1. Sc3RhGaAl2Sn2 (Amm2): PET-OMat-S (machine-learned potential) bulk modulus B_0 83 GPa